Simulation summary

[LDA on r²SCAN+rVV10 geometries] a free-standing (011) film of 8 cation layers cut from polar orthorhombic (Pca21) HfO2, polar axis c, with 1 × (O replaced by 2 Cl) on each face per 37 Å² cell (remark: not checked against measurements; it may have no barrier to the lower form; only metastable): vacuum level step across the film (positive-polarization side minus negative-polarization side) = -1.23 eV